Calculated properties

r²SCAN predicts that the V5B6 (111) surface (Cmmm, orthorhombic) has a surface energy per unit area of 3.3 J/m². r²SCAN gives the Rb3Ga2As2 (001) surface (Immm, orthorhombic) a surface energy per unit area of 0.2 J/m². r2SCAN+U gives the CuRu3O12 (10-11) surface (R3c, rhombohedral) a surface energy per unit area of 0.1 J/m². r²SCAN predicts that the (110) surface of calcium ferrite-type CaAl2O4 (Pnma) has a surface energy per unit area of 1.7 J/m². r²SCAN gives the Ta3AlC (023) surface (Cmcm, orthorhombic) a surface energy per unit area of 2.9 J/m². r2SCAN+rVV10 gives the Sr2SnS4 (010) surface (Ama2, orthorhombic) a surface energy per unit area of 0.6 J/m². r2SCAN+U gives the CsBa2Cr2F11 (001) surface (I4/mmm, tetragonal) a surface energy per unit area of 0.5 J/m². r²SCAN gives the FeCo (100) surface (Fd-3m, cubic) a surface energy per unit area of 2.8 J/m². r²SCAN gives the Al4As3P (310) surface (P-43m, cubic) a surface energy per unit area of 1.2 J/m². r2SCAN+rVV10 predicts that the P4O7Se (11-1) surface (P2_1/c, monoclinic) has a surface energy per unit area of 0.1 J/m². r²SCAN predicts that the Fe3Co7 (001) surface (P4/mmm, tetragonal) has a surface energy per unit area of 2.7 J/m². r2SCAN+rVV10 predicts that the chalcopyrite CuAlTe2 (112) surface (remark: may be polar) has a surface energy per unit area of 0.6 J/m². LDA predicts that the (111) surface of Sc4Ru7Ge6 (Im-3m) has a surface energy per unit area of 1.9 J/m². r²SCAN gives the (11-26) surface of Fe6Ga (R-3m) a surface energy per unit area of 2.4 J/m². r²SCAN predicts that the Mn2Co3Si (11-20) surface (P6_3/mmc, hexagonal) has a surface energy per unit area of 2.1 J/m². r²SCAN predicts that the K2SiN2 (130) surface (Ibam, orthorhombic) has a surface energy per unit area of 0.4 J/m². r2SCAN+rVV10 gives the NaTlS3 (110) surface (Cmc2_1, orthorhombic) a surface energy per unit area of 0.3 J/m². r²SCAN predicts that the Sm2PtGe2 (20-1) surface (C2/m, monoclinic) has a surface energy per unit area of 0.8 J/m². r²SCAN predicts that the cubic Laves phase CaPt2 (311) surface has a surface energy per unit area of 1.4 J/m². r²SCAN gives the (102) surface of ZnAl2GeN4 (I-42m) a surface energy per unit area of 2.3 J/m². r²SCAN gives the CaBePH (01-13) surface (P3m1, trigonal) a surface energy per unit area of 1.1 J/m². r²SCAN predicts that the BaCaSn (101) surface (Pnma, orthorhombic) has a surface energy per unit area of 0.6 J/m². r²SCAN gives the Ta4Fe4Si7 (211) surface (I4/mmm, tetragonal) a surface energy per unit area of 2.3 J/m². r²SCAN gives the MgZr3O (130) surface (Cmcm, orthorhombic) a surface energy per unit area of 1.6 J/m².